Simulation summary

crystal & system & theory & quadrupolar coupling constant C_Q for nitrogen-14 [MHz] & atomic spin population (Voronoi partitioning) [electrons] \\
\hline
beta-Si3N4 & Ta in an interstitial position (Ta_i), charge 0, spin 1/2, about S6 symmetry, nucleus: N with 3 Si at 1.75 to 1.76 Å and 1 Ta at 2.44 Å, 2.44 Å from the atom with the most spin, mean of 6 alike & r2SCAN on HSE06 geometries & -1.33 & 0.012 \\